Relaxed structures from a DFT study of Rh on Hf's site in HfZrO4 (P-1)

They can include metastable forms and reference structures, such as a clean host or a free molecule. Learned potentials proposed many of the starting structures, and made any amorphous part.

A periodic cell (Hf23O96RhZr24, charge -1), relaxed in r2SCAN:
144
Lattice="4.2063 -10.4216 -5.2528 -4.2767 -10.3946 5.2606 -6.9153 -0.0147 -10.4522" pbc="T T T"
Zr -3.566 -10.611 -14.157
O -2.678 -9.259 -12.767
O -4.387 -11.369 -12.27
O -4.317 -6.124 -12.261
Zr -0.949 -10.147 -12.022
Hf -3.155 -12.807 -11.559
Hf -3.134 -7.655 -11.566
O -4.866 -13.909 -11.25
O -4.894 -8.693 -11.249
O -6.698 -16.885 -10.584
O -6.73 -11.716 -10.557
O -1.596 -11.687 -10.587
O -6.707 -6.503 -10.565
O -6.678 -1.295 -10.565
O -2.024 -9.125 -10.296
Rh -5.555 -18.336 -9.622
O -3.91 -12.165 -9.646
O -3.894 -6.967 -9.648
Hf -5.628 -13.251 -9.362
Hf -5.612 -8.042 -9.368
Hf -0.465 -8.036 -9.367
Hf -5.598 -2.833 -9.364
Zr -2.697 -5.453 -8.952
Zr -7.825 -15.903 -8.905
Zr -2.716 -15.839 -8.936
Zr -7.853 -10.65 -8.918
Zr -2.706 -10.646 -8.942
Zr -7.823 -5.443 -8.93
O -4.466 -14.766 -8.656
O -4.44 -9.554 -8.656
O 0.701 -9.551 -8.667
O -4.422 -4.344 -8.662
O -1.125 -11.777 -7.967
O -1.108 -6.573 -7.964
O -6.232 -1.397 -7.951
O -6.3 -17.075 -7.937
O -6.265 -11.788 -7.947
O -6.231 -6.571 -7.949
O -6.761 -14.29 -7.708
O -1.625 -14.258 -7.728
O -6.742 -9.068 -7.713
O -1.605 -9.066 -7.708
O -6.733 -3.874 -7.713
O -3.431 -16.483 -7.01
O -8.571 -11.305 -7.004
O -3.43 -11.295 -7.017
O 1.7 -11.304 -7.048
O -8.544 -6.096 -7.017
O -3.407 -6.088 -7.021
Zr -5.185 -15.433 -6.741
Zr -5.161 -10.201 -6.735
Zr -0.027 -10.2 -6.75
Zr -5.134 -4.982 -6.74
Hf -2.284 -18.007 -6.315
Hf -7.397 -12.814 -6.298
Hf -2.273 -12.813 -6.31
Hf -7.341 -7.58 -6.307
Hf -2.243 -7.603 -6.31
O -9.052 -8.704 -6.058
O -3.996 -19.072 -6.007
O -9.116 -13.886 -6.008
O -3.996 -13.885 -6.03
O -3.961 -8.68 -6.027
O 1.167 -8.683 -6.049
O -3.949 -3.458 -6.04
O -5.842 -16.901 -5.316
O -0.708 -16.897 -5.345
O -5.843 -11.688 -5.335
O -0.7 -11.697 -5.345
O -5.771 -6.479 -5.337
O -0.675 -6.489 -5.348
O -6.313 -14.345 -5.096
O -1.171 -14.34 -5.114
O -6.278 -9.123 -5.107
O -1.152 -9.139 -5.106
O -6.261 -3.922 -5.102
O -1.143 -3.933 -5.123
O 2.131 -6.95 -4.454
O -3.023 -17.351 -4.408
O -8.158 -12.156 -4.405
O -3.028 -12.153 -4.416
O 2.118 -12.146 -4.443
O -2.992 -6.953 -4.41
O -8.041 -6.928 -4.412
O -2.986 -1.732 -4.437
Hf 0.411 -13.221 -4.15
Hf -4.756 -13.221 -4.129
Hf -4.718 -8.021 -4.126
Hf 0.418 -8.033 -4.145
Hf -4.703 -2.806 -4.138
Zr -1.834 -15.838 -3.699
Zr -7.026 -10.585 -3.7
Zr -1.826 -10.639 -3.704
Zr -1.803 -5.429 -3.71
O 1.574 -14.742 -3.45
O -3.57 -14.733 -3.421
O -8.741 -9.472 -3.43
O -3.552 -9.535 -3.421
O 1.568 -9.541 -3.435
O -3.534 -4.325 -3.429
O -0.252 -16.979 -2.732
O -5.387 -11.751 -2.72
O -0.256 -11.777 -2.735
O -5.335 -6.557 -2.71
O -0.221 -6.571 -2.734
O -0.758 -19.473 -2.488
O -0.733 -14.259 -2.495
O -5.876 -14.25 -2.477
O -0.737 -9.06 -2.492
O -5.857 -9.041 -2.478
O -0.704 -3.857 -2.501
O -2.555 -16.487 -1.78
O -7.697 -11.266 -1.797
O -2.551 -11.291 -1.785
O -2.522 -6.075 -1.785
Zr -4.29 -15.387 -1.502
Zr 0.855 -15.385 -1.527
Zr -4.283 -10.189 -1.508
Zr 0.857 -10.202 -1.522
Zr -4.252 -4.979 -1.502
Zr 0.888 -4.992 -1.532
Hf -1.375 -18.012 -1.064
Hf -6.513 -12.771 -1.081
Hf -1.376 -12.806 -1.077
Hf -1.361 -7.6 -1.081
Hf -1.337 -2.388 -1.075
O -3.097 -13.874 -0.789
O -3.085 -8.668 -0.796
O -3.056 -3.46 -0.798
O -4.938 -11.684 -0.097
O -0.313 -19.516 0.135
O -0.282 -14.345 0.12
O -5.399 -9.128 0.141
O -0.289 -9.136 0.129
O -0.248 -3.926 0.117
O -2.132 -12.15 0.82
O -2.11 -6.946 0.818
Hf -3.84 -13.236 1.115
Hf -3.83 -8.02 1.11
Zr -6.057 -10.628 1.551
O -2.666 -14.742 1.82
O -2.666 -9.533 1.821
O -4.478 -11.764 2.528
Zr -3.39 -10.186 3.757

A periodic cell (Hf23O96RhZr24, charge +1, atomic moments summing to 1.9 μB), relaxed in r2SCAN:
144
Lattice="4.2063 -10.4216 -5.2528 -4.2767 -10.3946 5.2606 -6.9153 -0.0147 -10.4522" pbc="T T T"
Zr -3.604 -10.642 -14.157
O -2.615 -9.19 -12.857
O -4.358 -11.336 -12.266
O -4.279 -6.104 -12.266
Zr -0.977 -10.193 -11.972
Hf -3.167 -12.818 -11.554
Hf -3.143 -7.644 -11.563
O -4.873 -13.906 -11.258
O -4.881 -8.691 -11.262
O -6.662 -16.951 -10.559
O -6.729 -11.722 -10.566
O -1.605 -11.695 -10.58
O -6.702 -6.5 -10.571
O -6.707 -1.283 -10.567
O -2.05 -9.142 -10.322
O -3.977 -17.348 -9.671
O -3.919 -12.171 -9.65
O -3.896 -6.964 -9.656
Rh -5.568 -18.397 -9.544
Hf -5.641 -13.246 -9.369
Hf -5.611 -8.039 -9.38
Hf -0.482 -8.034 -9.381
Hf -5.604 -2.827 -9.371
Zr -2.704 -5.444 -8.957
Zr -7.845 -15.889 -8.921
Zr -2.717 -15.803 -8.915
Zr -7.855 -10.651 -8.931
Zr -2.723 -10.652 -8.934
Zr -7.825 -5.438 -8.939
O -4.461 -14.754 -8.658
O -4.455 -9.555 -8.657
O 0.685 -9.545 -8.677
O -4.425 -4.324 -8.662
O -6.261 -17.087 -7.987
O -1.137 -11.787 -7.965
O -6.23 -6.569 -7.954
O -1.123 -6.572 -7.977
O -6.229 -1.377 -7.952
O -6.278 -11.787 -7.947
O -6.763 -14.294 -7.718
O -1.648 -14.278 -7.736
O -6.756 -9.06 -7.718
O -1.621 -9.067 -7.723
O -6.736 -3.863 -7.716
O 1.688 -11.31 -7.057
O -3.452 -16.505 -7.038
O -8.575 -11.283 -7.002
O -3.443 -11.3 -7.016
O -8.544 -6.109 -7.011
O -3.426 -6.084 -7.028
Zr -0.037 -10.202 -6.757
Zr -5.184 -15.417 -6.74
Zr -5.163 -10.2 -6.742
Zr -5.141 -4.973 -6.744
Hf -2.29 -18.017 -6.313
Hf -7.402 -12.811 -6.305
Hf -2.273 -12.813 -6.307
Hf -7.32 -7.585 -6.34
Hf -2.256 -7.602 -6.321
O -4.014 -19.09 -6.036
O -9.119 -13.874 -6.01
O -3.995 -13.897 -6.028
O -9.093 -8.668 -5.993
O -3.989 -8.668 -6.031
O 1.176 -8.698 -6.045
O -3.961 -3.452 -6.044
O -0.686 -6.492 -5.356
O -5.856 -16.898 -5.34
O -0.715 -16.903 -5.343
O -5.842 -11.686 -5.326
O -0.705 -11.699 -5.347
O -5.853 -6.477 -5.317
O -6.32 -14.332 -5.1
O -1.18 -14.344 -5.121
O -6.309 -9.119 -5.102
O -1.159 -9.135 -5.118
O -6.268 -3.917 -5.099
O -1.156 -3.928 -5.129
O 2.135 -6.95 -4.463
O -3.002 -1.72 -4.452
O -3.043 -17.355 -4.424
O -3.031 -12.155 -4.42
O 2.109 -12.158 -4.439
O -8.183 -12.099 -4.419
O -3.012 -6.943 -4.423
Hf 0.408 -8.03 -4.152
Hf -4.744 -13.237 -4.13
Hf 0.393 -13.227 -4.149
Hf -4.72 -8.019 -4.123
Hf -4.699 -2.811 -4.134
Zr -1.843 -15.841 -3.707
Zr -6.948 -10.628 -3.713
Zr -1.83 -10.638 -3.709
Zr -1.807 -5.428 -3.714
O -8.789 -9.409 -3.451
O -3.575 -14.742 -3.422
O 1.57 -14.746 -3.442
O -3.564 -9.534 -3.424
O 1.572 -9.539 -3.441
O -3.539 -4.323 -3.427
O -0.258 -16.98 -2.724
O -5.394 -11.752 -2.731
O -0.253 -11.772 -2.735
O -5.354 -6.56 -2.713
O -0.217 -6.567 -2.74
O -0.768 -19.476 -2.476
O -0.739 -14.263 -2.503
O -5.882 -14.244 -2.481
O -5.878 -9.05 -2.486
O -0.735 -9.058 -2.501
O -0.702 -3.854 -2.505
O -2.565 -16.491 -1.787
O -7.715 -11.25 -1.831
O -2.555 -11.292 -1.79
O -2.527 -6.082 -1.793
Zr -4.303 -15.386 -1.504
Zr 0.857 -15.392 -1.539
Zr -4.275 -10.182 -1.502
Zr 0.844 -10.198 -1.526
Zr -4.253 -4.988 -1.501
Zr 0.887 -4.989 -1.537
Hf -1.403 -18.003 -1.081
Hf -6.525 -12.769 -1.082
Hf -1.383 -12.808 -1.087
Hf -1.359 -7.596 -1.087
Hf -1.355 -2.396 -1.082
O -3.101 -13.877 -0.792
O -3.079 -8.671 -0.788
O -3.065 -3.469 -0.795
O -4.948 -11.682 -0.103
O -0.284 -14.374 0.108
O -5.402 -9.122 0.142
O -0.278 -9.139 0.117
O -0.246 -3.924 0.11
O -0.256 -19.495 0.159
O -2.136 -12.147 0.818
O -2.11 -6.94 0.814
Hf -3.85 -13.233 1.102
Hf -3.828 -8.013 1.109
Zr -6.072 -10.621 1.544
O -2.667 -14.741 1.812
O -2.654 -9.511 1.843
O -4.478 -11.757 2.523
Zr -3.412 -10.217 3.726

A periodic cell (Hf23O96RhZr24, charge +3, atomic moments summing to 1.9 μB), relaxed in r2SCAN with forces of up to 0.17 eV/Å left:
144
Lattice="4.2063 -10.4216 -5.2528 -4.2767 -10.3946 5.2606 -6.9153 -0.0147 -10.4522" pbc="T T T"
Zr -3.611 -10.695 -14.179
O -2.383 -9.269 -12.86
O -4.31 -11.306 -12.279
O -4.274 -6.058 -12.26
Zr -0.859 -10.335 -11.777
Hf -3.162 -12.835 -11.549
Hf -3.155 -7.568 -11.514
O -4.881 -13.872 -11.278
O -4.803 -8.704 -11.268
O -6.738 -16.82 -10.65
O -6.719 -11.696 -10.574
O -6.682 -6.479 -10.568
O -6.705 -1.227 -10.562
O -1.599 -11.739 -10.512
O -2.045 -9.153 -10.304
O -3.922 -12.16 -9.652
O -3.894 -6.927 -9.675
Rh -5.75 -18.176 -9.648
O -4.077 -17.388 -9.614
Hf -5.645 -13.222 -9.38
Hf -5.608 -8.026 -9.377
Hf -0.484 -8.023 -9.37
Hf -5.577 -2.808 -9.355
Zr -7.919 -15.797 -8.95
Zr -2.693 -15.781 -8.901
Zr -7.851 -10.637 -8.95
Zr -2.734 -10.647 -8.901
Zr -7.808 -5.422 -8.937
Zr -2.692 -5.411 -8.944
O -4.476 -14.779 -8.692
O 0.684 -9.528 -8.673
O -4.449 -9.531 -8.646
O -4.406 -4.289 -8.641
O -5.432 -19.717 -8.477
O -6.383 -17.116 -8.073
O -6.274 -11.77 -7.95
O -1.132 -6.563 -7.982
O -1.133 -11.795 -7.941
O -6.232 -6.572 -7.949
O -6.201 -1.404 -7.904
O -6.757 -14.275 -7.726
O -1.649 -14.294 -7.741
O -6.761 -9.05 -7.725
O -1.623 -9.061 -7.711
O -6.735 -3.877 -7.708
O -3.492 -16.543 -7.076
O 1.692 -11.295 -7.061
O -8.581 -11.287 -7.037
O -3.447 -11.292 -7.006
O -8.558 -6.103 -6.993
O -3.437 -6.083 -7.032
Zr -5.172 -15.376 -6.75
Zr -5.162 -10.184 -6.751
Zr -0.04 -10.194 -6.756
Zr -5.146 -4.976 -6.736
Hf -7.356 -7.609 -6.361
Hf -2.288 -18.018 -6.313
Hf -7.401 -12.791 -6.314
Hf -2.248 -12.799 -6.312
Hf -2.261 -7.592 -6.316
O 1.165 -8.681 -6.051
O -3.99 -19.135 -6.018
O -3.968 -13.911 -6.046
O -9.103 -13.85 -5.99
O -9.102 -8.694 -5.964
O -4.011 -8.649 -6.028
O -3.954 -3.449 -6.031
O -5.848 -16.882 -5.369
O -0.717 -16.896 -5.362
O -0.692 -6.48 -5.354
O -5.792 -11.703 -5.333
O -0.693 -11.684 -5.343
O -5.924 -6.491 -5.299
O -6.308 -14.315 -5.104
O -1.172 -14.334 -5.14
O -6.348 -9.139 -5.088
O -1.158 -9.121 -5.111
O -6.255 -3.919 -5.092
O -1.158 -3.907 -5.126
O -3.054 -17.341 -4.451
O -3.02 -1.681 -4.472
O -3.006 -12.159 -4.428
O 2.111 -12.144 -4.445
O -8.179 -12.009 -4.432
O -3.022 -6.931 -4.421
Hf 0.379 -13.208 -4.166
Hf 0.419 -8.012 -4.154
Hf -4.7 -13.261 -4.142
Hf -4.721 -8.008 -4.127
Hf -4.681 -2.825 -4.11
Zr -1.841 -15.833 -3.738
Zr -6.777 -10.708 -3.723
Zr -1.825 -10.62 -3.713
Zr -1.793 -5.426 -3.712
O 1.584 -14.72 -3.467
O -3.573 -14.751 -3.432
O -3.579 -9.533 -3.429
O 1.64 -9.493 -3.434
O -3.526 -4.326 -3.42
O -0.272 -16.956 -2.762
O -5.329 -11.781 -2.734
O -0.229 -11.744 -2.74
O -5.358 -6.563 -2.71
O -0.199 -6.548 -2.736
O -0.754 -19.462 -2.473
O -5.875 -14.246 -2.482
O -0.745 -14.232 -2.535
O -5.898 -9.07 -2.493
O -0.703 -9.044 -2.508
O -0.71 -3.837 -2.501
O -7.66 -11.251 -1.876
O -2.586 -16.476 -1.825
O -2.543 -11.264 -1.796
O -2.509 -6.075 -1.793
Zr 0.854 -15.328 -1.593
Zr -4.3 -15.379 -1.502
Zr -4.247 -10.159 -1.486
Zr 0.863 -10.186 -1.535
Zr -4.229 -4.988 -1.497
Zr 0.875 -4.954 -1.517
Hf -1.449 -17.975 -1.131
Hf -6.502 -12.801 -1.059
Hf -1.385 -12.785 -1.096
Hf -1.337 -7.581 -1.089
Hf -1.349 -2.38 -1.096
O -3.101 -13.865 -0.798
O -3.06 -8.653 -0.796
O -3.061 -3.448 -0.805
O -4.951 -11.666 -0.104
O -0.297 -14.313 0.09
O -5.387 -9.104 0.141
O -0.236 -9.115 0.101
O -0.229 -3.891 0.119
O -0.325 -19.344 0.208
O -2.168 -17.28 0.765
O -2.14 -12.119 0.795
O -2.091 -6.923 0.813
Hf -3.856 -13.192 1.095
Hf -3.815 -7.988 1.102
Zr -6.067 -10.598 1.547
O -2.685 -14.688 1.831
O -2.647 -9.496 1.824
O -4.479 -11.739 2.519
Zr -3.38 -10.19 3.708

A periodic cell (Hf23O96RhZr24, charge -3), relaxed in r2SCAN:
144
Lattice="4.2063 -10.4216 -5.2528 -4.2767 -10.3946 5.2606 -6.9153 -0.0147 -10.4522" pbc="T T T"
Zr -3.552 -10.598 -14.235
O -2.672 -9.127 -12.933
O -4.333 -11.3 -12.266
O -4.378 -6.134 -12.273
Zr -0.87 -10.141 -12.091
Hf -3.148 -12.78 -11.565
Hf -3.105 -7.596 -11.571
O -4.876 -13.856 -11.259
O -4.863 -8.672 -11.258
O -6.717 -11.665 -10.559
O -1.582 -11.679 -10.592
O -6.704 -6.492 -10.557
O -6.631 -1.336 -10.565
O -2.016 -9.109 -10.351
O -3.877 -6.95 -9.66
O -3.893 -12.14 -9.649
Hf -5.618 -13.217 -9.354
Hf -5.61 -8.019 -9.359
Hf -0.455 -8.045 -9.379
Hf -5.584 -2.831 -9.361
Zr -7.865 -15.859 -8.958
Zr -2.686 -10.622 -8.965
Zr -2.737 -15.872 -8.942
Zr -7.852 -10.623 -8.915
Zr -7.821 -5.438 -8.902
Zr -2.685 -5.446 -8.94
O -4.459 -14.75 -8.662
O 0.703 -9.558 -8.652
O -4.42 -9.524 -8.665
O -4.43 -4.373 -8.659
Rh -5.396 -18.439 -8.512
O -1.116 -11.765 -7.976
O -6.236 -11.743 -7.955
O -1.102 -6.576 -7.953
O -6.22 -1.382 -7.955
O -6.376 -16.787 -7.85
O -6.244 -6.565 -7.946
O -6.762 -14.212 -7.714
O -1.619 -14.245 -7.73
O -6.731 -9.053 -7.716
O -1.605 -9.058 -7.73
O -6.725 -3.853 -7.711
O -3.395 -16.433 -6.956
O -8.558 -11.3 -7.001
O -3.41 -11.269 -7.027
O 1.71 -11.289 -7.037
O -3.41 -6.092 -7.016
O -8.521 -6.025 -6.945
Zr -5.162 -10.18 -6.751
Zr -5.181 -15.396 -6.732
Zr -0.013 -10.182 -6.747
Zr -5.163 -5.006 -6.732
Hf -2.276 -18.006 -6.313
Hf -7.399 -12.799 -6.306
Hf -2.259 -12.79 -6.322
Hf -2.241 -7.599 -6.311
O -9.128 -8.665 -6.244
Hf -7.489 -7.635 -6.219
O 1.103 -8.623 -6.075
O -9.114 -13.891 -6.013
O -3.98 -13.838 -6.039
O -3.96 -8.666 -6.032
O -3.945 -3.479 -6.035
O -3.878 -19.17 -5.924
O -0.702 -16.897 -5.351
O -5.8 -16.896 -5.293
O -5.808 -11.701 -5.346
O -0.685 -11.689 -5.344
O -5.792 -6.478 -5.316
O -0.691 -6.477 -5.341
O -6.286 -14.357 -5.099
O -1.164 -14.334 -5.113
O -6.272 -9.154 -5.112
O -1.179 -9.137 -5.108
O -6.272 -3.923 -5.101
O -1.128 -3.931 -5.113
O -3.012 -17.357 -4.401
O -8.083 -12.259 -4.373
O 2.131 -12.155 -4.441
O -3.002 -12.15 -4.409
O 2.097 -6.959 -4.434
O -2.998 -6.949 -4.406
O -2.972 -1.751 -4.417
O -8.031 -7.047 -4.262
Hf 0.413 -8.028 -4.152
Hf -4.726 -13.228 -4.136
Hf 0.419 -13.222 -4.147
Hf -4.736 -8.015 -4.137
Hf -4.709 -2.805 -4.145
Zr -1.819 -15.847 -3.696
Zr -6.943 -10.664 -3.704
Zr -1.814 -10.629 -3.699
Zr -1.807 -5.423 -3.703
O 1.565 -14.748 -3.453
O -8.703 -9.778 -3.546
O 1.54 -9.567 -3.473
O -3.563 -14.739 -3.432
O -3.553 -9.537 -3.434
O -3.537 -4.325 -3.429
O -0.235 -16.965 -2.755
O -5.323 -11.785 -2.708
O -0.237 -11.771 -2.729
O -5.326 -6.556 -2.708
O -0.24 -6.566 -2.732
O -0.767 -19.435 -2.576
O -5.869 -14.263 -2.475
O -0.741 -14.25 -2.49
O -0.733 -9.051 -2.487
O -5.855 -9.049 -2.496
O -0.715 -3.849 -2.495
O -2.567 -16.485 -1.799
O -7.632 -11.295 -1.763
O -2.533 -11.264 -1.775
O -2.52 -6.058 -1.771
Zr -4.268 -15.395 -1.502
Zr 0.836 -15.379 -1.495
Zr -4.273 -10.176 -1.511
Zr 0.89 -10.174 -1.528
Zr -4.261 -4.968 -1.503
Zr 0.883 -4.989 -1.526
Hf -6.496 -12.799 -1.059
Hf -1.358 -12.784 -1.071
Hf -1.351 -7.587 -1.077
Hf -1.322 -2.377 -1.074
Hf -1.339 -18.017 -1.048
O -3.09 -13.857 -0.801
O -3.08 -8.638 -0.825
O -3.056 -3.449 -0.803
O 0.025 -16.739 -0.187
O -0.544 -19.676 -0.061
O -4.931 -11.678 -0.095
O -0.28 -14.254 0.139
O -5.379 -9.127 0.11
O -0.268 -9.107 0.124
O -0.248 -3.935 0.127
O -2.116 -12.151 0.823
O -2.091 -6.953 0.843
Hf -3.84 -13.211 1.113
Hf -3.826 -8.019 1.102
Zr -6.05 -10.613 1.545
O -2.702 -9.591 1.728
O -2.691 -14.724 1.808
O -4.492 -11.763 2.519
Zr -3.4 -10.128 3.754

A periodic cell (Hf23O96RhZr24, charge -2, atomic moments summing to 1 μB), relaxed in r2SCAN:
144
Lattice="4.2063 -10.4216 -5.2528 -4.2767 -10.3946 5.2606 -6.9153 -0.0147 -10.4522" pbc="T T T"
Zr -3.547 -10.587 -14.157
O -2.664 -9.246 -12.771
O -4.377 -11.356 -12.264
O -4.34 -6.133 -12.26
Zr -0.917 -10.166 -12.031
Hf -3.152 -12.803 -11.556
Hf -3.125 -7.646 -11.573
O -4.866 -13.891 -11.246
O -4.891 -8.681 -11.246
O -6.724 -11.681 -10.552
O -1.587 -11.699 -10.581
O -6.709 -6.494 -10.553
O -6.66 -1.286 -10.549
O -2.02 -9.122 -10.291
Rh -5.565 -18.307 -9.633
O -3.905 -12.154 -9.648
O -3.893 -6.962 -9.65
Hf -5.627 -13.238 -9.353
Hf -5.61 -8.037 -9.358
Hf -0.464 -8.034 -9.37
Hf -5.592 -2.834 -9.358
Zr -2.694 -5.456 -8.95
Zr -7.839 -15.883 -8.917
Zr -2.714 -15.842 -8.936
Zr -7.851 -10.637 -8.908
Zr -2.699 -10.64 -8.946
Zr -7.829 -5.438 -8.914
O -4.463 -14.758 -8.655
O 0.699 -9.55 -8.667
O -4.432 -9.545 -8.651
O -4.425 -4.354 -8.658
O -1.121 -11.771 -7.964
O -1.106 -6.574 -7.962
O -6.322 -17.005 -7.914
O -6.257 -11.775 -7.943
O -6.242 -6.571 -7.939
O -6.229 -1.403 -7.941
O -6.766 -14.271 -7.703
O -1.619 -14.252 -7.724
O -6.732 -9.063 -7.709
O -1.601 -9.064 -7.707
O -6.733 -3.872 -7.707
O -3.43 -16.478 -7.005
O -8.574 -11.31 -7.001
O -3.426 -11.29 -7.016
O 1.707 -11.292 -7.036
O -8.561 -6.085 -7.003
O -3.406 -6.092 -7.02
Zr -5.197 -15.437 -6.749
Zr -5.164 -10.195 -6.727
Zr -0.025 -10.195 -6.745
Zr -5.137 -4.984 -6.734
Hf -2.283 -18.004 -6.318
Hf -7.398 -12.809 -6.292
Hf -2.275 -12.81 -6.309
Hf -7.364 -7.58 -6.284
Hf -2.242 -7.601 -6.308
O -9.032 -8.723 -6.094
O -3.988 -19.074 -6.006
O -9.119 -13.889 -6.004
O -3.991 -13.883 -6.03
O -3.953 -8.682 -6.021
O 1.142 -8.667 -6.048
O -3.935 -3.476 -6.022
O -0.711 -16.895 -5.352
O -5.835 -16.906 -5.31
O -5.828 -11.701 -5.334
O -0.698 -11.693 -5.343
O -5.743 -6.477 -5.334
O -0.682 -6.487 -5.344
O -6.306 -14.354 -5.095
O -1.164 -14.334 -5.111
O -6.269 -9.132 -5.095
O -1.164 -9.141 -5.102
O -6.26 -3.922 -5.095
O -1.13 -3.934 -5.109
O -3.022 -17.35 -4.414
O -8.13 -12.197 -4.385
O -3.02 -12.153 -4.412
O 2.126 -12.133 -4.436
O -2.989 -6.954 -4.403
O -8.009 -6.925 -4.398
O 2.099 -6.949 -4.435
O -2.968 -1.751 -4.403
Hf -4.749 -13.224 -4.13
Hf 0.417 -13.206 -4.149
Hf -4.723 -8.022 -4.123
Hf 0.41 -8.03 -4.139
Hf -4.699 -2.804 -4.132
Zr -1.837 -15.836 -3.705
Zr -7.005 -10.615 -3.666
Zr -1.825 -10.638 -3.698
Zr -1.801 -5.428 -3.702
O 1.568 -14.733 -3.459
O -3.57 -14.73 -3.419
O -8.688 -9.632 -3.374
O -3.551 -9.537 -3.418
O 1.566 -9.543 -3.438
O -3.534 -4.331 -3.423
O -0.261 -16.971 -2.759
O -5.352 -11.772 -2.7
O -0.248 -11.767 -2.726
O -5.33 -6.553 -2.706
O -0.231 -6.569 -2.725
O -0.761 -19.459 -2.496
O -5.875 -14.261 -2.473
O -0.743 -14.248 -2.492
O -0.736 -9.057 -2.485
O -5.849 -9.044 -2.471
O -0.708 -3.85 -2.489
O -2.579 -16.493 -1.802
O -2.544 -11.277 -1.776
O -2.521 -6.069 -1.775
O -7.655 -11.298 -1.734
Zr -4.284 -15.389 -1.499
Zr 0.836 -15.357 -1.521
Zr -4.281 -10.188 -1.5
Zr 0.868 -10.188 -1.518
Zr -4.251 -4.971 -1.496
Zr 0.887 -4.992 -1.524
Hf -1.385 -17.996 -1.064
Hf -6.493 -12.79 -1.057
Hf -1.369 -12.792 -1.064
Hf -1.357 -7.596 -1.072
Hf -1.327 -2.374 -1.06
O -3.093 -13.868 -0.784
O -3.085 -8.66 -0.796
O -3.054 -3.446 -0.798
O 0.027 -16.724 -0.206
O -4.929 -11.681 -0.076
O -0.367 -19.517 0.103
O -0.288 -14.269 0.144
O -5.398 -9.124 0.142
O -0.286 -9.121 0.135
O -0.249 -3.923 0.126
O -2.134 -12.135 0.825
O -2.112 -6.941 0.825
Hf -3.836 -13.226 1.126
Hf -3.832 -8.016 1.113
Zr -6.054 -10.622 1.559
O -2.67 -14.732 1.825
O -2.673 -9.538 1.81
O -4.477 -11.759 2.54
Zr -3.388 -10.16 3.769
